Calculated properties

- GaAl6P7 (Cm): WC (remark: doubtful: it includes the strain energy of another functional's geometry) formation energy from the elements -0.57 eV per atom
- KBe2BO3F2 (R32, rhombohedral), initial structure: C2: PBE+D3 formation energy from the elements -2.89 eV per atom